First-principles data

## ordered AlP0.8Sb0.2 in I-4
rev-vdW-DF2 results
theoretical direct gap E_g,dir: 1.681 eV

## ordered Ga0.5Al0.5As in P3m1, tin replacing aluminum (Sn_{Al}) (site 3 of 3), 1-in-9 replacement
DFT (LDA) results
theoretical energy gap between occupied and unoccupied states: 0.000 eV

## intermetallic Sc4RhPd2Ga in R-3m, indium replacing gallium (In_{Ga}), 1-in-4 replacement
DFT-r2SCAN results
DOS within ~0.4 eV of E_F: 0.559 states/eV per atom

## intermetallic Mn6Rh5Pd in Cmmm
DFT-r2SCAN results
cell volume per atom: 14.1 A^3/atom

## lanthanum scandium palladium silicide (La2ScPd4Si3) in C222, gallium replacing silicon (Ga_{Si}) (5-fold site), 1-in-9 replacement
DFT-r2SCAN results
DOS within ~0.4 eV of E_F: 0.601 states/eV per atom

## tantalum nickel telluride (TaNiTe2) in Pmna, 2D form, 1 layer thick
rVV10 results
E_form: -0.20 eV atom⁻¹

## intermetallic W2Co in I4/mcm
r²SCAN-L results
remark: doubtful: it includes the strain energy of another functional's geometry
E_form: 0.05 eV atom⁻¹

## antiperovskite MgCo3C
DFT (LDA) results
DOS within ~0.4 eV of E_F: 1.077 states/eV per atom
spin polarisation of the electronic states near the Fermi level: -23.63 %
largest local spin magnetic moment μ_spin: 0.308 Bohr magnetons